DFT results

* Cd4Se2STe (space group Amm2): HSE06@PBE calculated Eg 0.9 eV
* hexagonal AgMo2KC2 (space group P-6m2, no. 187): PBEsol compression modulus 112 GPa
* sinoite (disilicon dinitride oxide), (0 1 0) slab, 5.5 Å slab: LDA electron affinity 4.1 eV
* BAs (boron arsenide), Ge substituting for B (Ge_{B}) in a sheet, 1 out of 16: PBEsol total magnetic moment per cell 1 μ_B, highest spin moment of any atom 0.201 μ_B